Calculated properties

Q: What does DFT-r2SCAN give for the (1 1 6) face of Ge8 Ni8 Y3 [I4/mmm] (non-spin-polarized)?
A: The surface energy per unit area is 1.3 J m⁻².